{"formula": "reaction Al(iPr-amd)Cl* → AlCl* + iPr-amd* on Al-terminated θ-CuAl2(001)", "case": "iPr-amd: N,N'-diisopropylacetamidinate", "xc": "rev-vdW-DF2", "stretched Al-N bond length in the TS geometry (bond breaking) [Å]": 2.65, "modulus of the imaginary harmonic frequency of the transition structure on a rigid slab [cm-1]": 86, "net Bader charge of the adsorbate at the transition state [e]": -1.15, "zero-point vibrational energy correction to the forward reaction barrier [eV]": 0.02}